DFT results

formula  space group  theory  heat of formation [eV/atom]
Be5Ti  P6/mmm, hexagonal  optPBE-vdW  -0.21
In2TaNbO8  P2  PBEsol  -2.36